DFT results

[r2SCAN+rVV10] unsupported (011) nanosheet comprising 8 cationic layers of orthorhombic Pca21-ZrO2, polar axis c, with 1 × (O²⁻ added on the positive face and O²⁻ taken off on the negative face) per 38 Å² cell (remark: not checked against measurements; includes the effect of the field from its faces' net charge; it may have no barrier to the lower form; only metastable): surface excess stress per side of the slab, parallel to the 5.27 Å cell axis (negative if compressive) = -1.73 N/m, surface excess stress per side of the slab, at right angles to the 5.27 Å cell axis (negative if compressive) = 5.58 N/m, excess shear stress per face along the 5.27 Å cell edge (absolute value) = 0.05 N/m
[scalar-relativistic ωB97M-V] isolated neutral Xe–Tl diatomic system, state: lowest found, energy reference: free atoms (remark: not checked against measurements; lacks spin-orbit coupling, which matters here): interaction potential at an internuclear distance of 3.25 Å = 0.054 eV, interaction potential at an internuclear distance of 3.5 Å = -0.028 eV
[ωB97M-V//r2SCAN+rVV10] amorphous Si3N4 with 4.3 NH2 and 4.3 NH per nm², carrying the product of N-H* + Ru(C6H6)(chd) → N-Ru(C6H6)(chd·H)*, reaction Ru(C6H6)(chd·H)* + H2 → RuH(C6H6)(chd·H)* + H* (with that H on an atom that held the fragment), 1.16 nm² surface unit cell (remark: not checked against measurements; a lower path may exist; its edge-sharing tetrahedra may be unusually reactive; one patch of a glass that a learned potential made; the precursor's own reaction is doubtful; the slab has a lower form): activation barrier from the adsorbed state = 0.56 eV, ΔETS (vs. separated reactants) = 0.42 eV, max ΔE‡ from a minimum on the path = 0.91 eV
[RPBE ΔSCF on r2SCAN+rVV10 geometries] bare Ir(111), Cl atom (in Cl3Ge; bonded to Ge, and to Ir of the surface; one of 2 alike) of reacted GeCl4 (split into Cl3Ge (on Ir) and Cl (on Ir)), coverage 0.98 per nm² (remark: its lab check passed, but had no case like this; other products may be lower): binding energy of the Cl 2p3/2 photoemission line (zero at the Fermi level, calibrated using one measured line) = 198.59 eV
[rev-vdW-DF2] reaction Rh(CH2CHCHCH2)(Cp)* + O* → Rh(CH2CHCCH2)(Cp)* + OH* on Rh(111) (remark: this method missed its lab check): activation energy Ea (reference: reactants adsorbed separately) = 1.57 eV
[HISS] an N dangling bond (backed by two Si) with S in place of the N near the interface of Si3N4 on Si(001), 0.6 Å into the amorphous Si3N4 from interface 2 (remark: one site in one model; not checked against measurements): passivation reaction energy (negative if exothermic) exchanging atoms with orthorhombic S8 and N2 molecules (Fermi level at mid-gap of Si) = 0.87 eV
[HSE06 on r2SCAN+rVV10 geometries] polar Pca2₁ phase of Hf0.5Zr0.5O2 with 12.5 cat.% Ga and compensating vacancies on 3.12% of O sites, (111) film, in-plane biaxial strain 0%, a single quasi-random Hf14Zr14Ga4O62 configuration (remark: not checked against measurements): calculated Eg (counting any defect levels) = 5.42 eV
[ωB97M-V/SMD//B3LYP-D4] the aqueous cleavage of the Si-H bond of Si(GeH3)2(SiH3)-H (a cluster model of SiGe) by water, 3 further explicit waters, in pure water, associative path (remark: this method missed its lab check; in ωB97M-V/SMD it lies below a neighboring minimum, so is no barrier from that side): free energy of TS1 with respect to the isolated reactants at 25 °C (Si–O formation with 2 H transfers) = 114.8 kJ mol⁻¹
[r2SCAN+rVV10] clean Si(001)-2×1, band of the symmetric Si-H stretch of SiH3 bonded to Si (one mode per cell) at the reacting site after the step SiH4(g) → SiH3* + H* (at the two atoms of one dimer (bare Si and bare Si)), 2.4 nm² cell (remark: not checked against measurements; this method's intensities are noisy on Si and Ge, and weak ones by twofold or more; the product may have lower forms): surface-normal component of the infrared intensity per cell = 13 km/mol
[PBE0-D3(BJ)] gas-phase reaction IrF2 → IrF + F (remark: not checked against measurements; spin-orbit coupling is treated only roughly): ΔH_diss(298 K) of the bond = 486.2 kJ mol⁻¹, reaction entropy change at 298 K, 1 bar = 130 J/(mol K)
[transition-state theory on rev-vdW-DF2//r2SCAN+rVV10] bare TiN(100), MoCl5 adsorbed on a full inhibitor layer of 1-hexyne (bound by BuCCH → C6H9* + ½ H2; 5.6 per nm²), 1.78 nm² cell (remark: not checked against measurements; it binds more strongly between the inhibitors; the adsorbed precursor is ionized, so this holds only at about one per cell; with estimated vibrations): Arrhenius activation energy for molecular desorption (400 °C) = 0.82 eV, log10 of the molecular desorption rate constant in s⁻¹ at 250 °C = 9.0, log10 of the molecular desorption rate constant in s⁻¹ at 400 °C = 10.7, log10 of the molecular desorption rate constant in s⁻¹ at 550 °C = 11.8
[DFT-HSE06] zinc-blende AsGa (F-43m, no. 216), Ru dopant on a Ga site, overall spin moment 0 μB when the defect charge is +1, 1 μB when it is 0 (remark: such values missed their lab check): PL FWHM (0 K, electron capture, initial charge +1) = 0.12 eV, FWHM at 0 K of the luminescence from hole capture by a centre of charge 0 = 0.12 eV
[CCSD(T)//PBE0-D3(BJ)] gas-phase reaction Sb(iBu)3 → SbH(iBu)2 + Me2C=CH2 (remark: not checked against measurements): heat of reaction at 298 K (ΔH, negative if exothermic) = 93.3 kJ mol⁻¹
[ωB97M-V/SMD//B3LYP-D4] first intermediate in the aqueous cleavage of the Si-N bond of Si(SiH3)(NH2)2-NHSiH3 (a cluster model of silicon-rich nitride) by HF2⁻, 3 further explicit waters, etchant at 1 mol/L, associative path; at this point: adduct: Si-N Wiberg bond order (bond to the leaving group) = 0.77, IAO net charge q(Si) of the central atom = 1.43 e, IAO partial charge of the leaving nitrogen atom = -1.18 e, Wiberg bond index (WBI) for the new Si-F bond = 0.44
[r2SCAN+rVV10] Cu2O(100) with 5.6 bridging OH per nm² (a model of copper's native oxide), reaction C3H9OSi* + H2 → C3H10OSi + H* at a full inhibitor layer of (dimethylamino)trimethylsilane (bound by SiMe3(NMe2) + H* → SiC3H9* + C2H7N; 2.8 per nm²), 1.43 nm² cell (remark: this method missed its lab check on layers' densities and losses; a higher saddle may lie on the way): ΔETS (vs. separated reactants) = 0.89 eV, max ΔE‡ from a minimum on the path = 0.68 eV
[PBE0-D3(BJ)//ωB97X-D3(BJ)] gas-phase dissociative ionization e⁻ + ZnCl(NEt2) → Zn(NEt2)⁺ + Cl + 2 e⁻ (remark: not checked against measurements): thermochemical onset at 0 K = 11.57 eV